Calculated properties

Na3Ge3TaSi2O14 (P321) / HSE06 / theoretical Eg 4.7 eV
V2Re (I4/mmm) / r²SCAN / net spin moment 0.0 Bohr magnetons per atom